Ga6PSb2As3 (P1, #1) was studied in DFT (PBEsol), where its energy of mixing from Ga6PAs5 and Ga6PSb5 in the C2 structure equals 13.96 meV/atom. Ga6PSb4As (C2, #5) was studied in HSE06 hybrid DFT, where its energy of mixing from Ga6PAs5 and Ga6PSb5 in the C2 structure equals 8.733 meV/atom.